Calculated properties

La4Se3OAt4 (Cm, No. 8) by r2SCAN+D3(BJ) => mean distance from the O site to its 4 nearest neighbours 2.700 Å